Computed values

According to PW91, the (11-20) surface plane of trigonal Cd2ZnTe3 (space group No. 156) (9.2 Å thick) has an EA of 3.92 eV.
At the PBE level, vacancy-ordered double perovskite rubidium hexabromoplatinate shows an a-axis lattice constant of 10.75 angstrom. In the lab, Rb2PtBr6 (Fm-3m) shows a = 10.41 Å (K2PtCl6 type, cubic, X-ray powder diffraction).
At the PBE level, the (11-20) surface plane of rhombohedral ordered LiTa0.5Nb0.5O3 (space group No. 148) (7.8 Å thick) shows an EA of 4.20 eV.
At the PBE level, tetragonal Sc2PdPtSb2 (space group No. 115) shows a calculated VBM–CBM gap of 0.29 eV.
According to PET-MAD-S 1.6 (machine-learned potential), hexagonal Sc6VTe2 (space group No. 189) has a polycrystalline shear modulus in the Voigt-Reuss-Hill approximation of 33.36 GPa, a Hill Young's modulus E_H of 84.22 GPa, a C11 of 104.1 GPa, a C12 of 48.36 GPa, a C13 of 42.11 GPa and a C33 of 70.70 GPa.
At the PET-OMat-S (machine-learned potential) level, a neutral Zr vacancy in ZrWC (space group P3m1) (27-atom cell, from the pure elements) shows an E_f of 4.39 eV.
At the PBE+D4 level, the (10-10) surface plane of hexagonal zinc telluride (space group No. 186) (8.7 Å thick) shows an ionization potential of 4.25 eV. In experiments on ZnTe (cubic), the ionisation energy is 5.76 eV (298 K, photoelectric threshold).
According to LAK, rhombohedral ScInAlGaO6 (space group No. 146) has a formation energy referenced to the R3 phases of ScInAl2O6 and ScInGa2O6 of 7.070 meV/atom.
According to PBE, the (11-20) surface of La2CCl (space group R-3m) (7.6 Å film) has a WF of 1.44 eV.
At the PET-OMat-S+D3(BJ) (machine-learned potential) level, the (001) surface plane of magnesium oxide (4.2 Å thick) shows a surface energy of 1.32 J/m². As measured, the (001) surface of MgO (Fm-3m) has a surface energy of 1.15 J/m² ((001) face, extrapolated to 0 K).
According to r2SCAN, HgSbAsO6 (space group P312) has a ΔE_f of -1.25 eV/atom.
According to EAM (force field), the (0001) surface plane of trigonal Pt2Al3 (space group No. 164) (15.7 Å thick) has a surface energy of 0.86 J/m².